Calculated properties

HSE predicts that the (10-10) surface of Ni2Cu3Al3 [P-62m] (16.8 Å film) (remark: doubtful: it includes the strain energy of another functional's geometry) has a surface formation energy of 1.99 J/m2. HISS predicts that tetragonal CaAl2Se4 (100) [I422] (3.7 Å thick) (remark: doubtful: it includes the strain energy of another functional's geometry) has a surface formation energy of 0.19 J/m2. HSE predicts that the (110) surface of Ag4Al [I4/m] (9.0 Å film) (remark: doubtful: it includes the strain energy of another functional's geometry) has a surface formation energy of 1.03 J/m2. HSE gives the (100) surface of orthorhombic BeSiN2 [Pna21] (7.5 Å film) a surface formation energy of 2.55 J/m2. r2SCAN+D3(BJ) predicts that hexagonal SrHOBr (11-20) [P63mc] (8.3 Å thick) has a surface formation energy of 0.54 J/m2. GGA-PBEsol predicts that tetragonal Ti2NbCN2 (100) [I4mm] (7.6 Å thick) has a surface formation energy of 3.17 J/m2. SevenNet-0 (machine-learned potential) gives orthorhombic IrGaGe2 (010) [Cmcm] (12.8 Å thick) a surface formation energy of 0.69 J/m2. GGA-PBEsol gives hexagonal Be3N2 (10-10) (7.4 Å thick) a surface formation energy of 1.87 J/m2.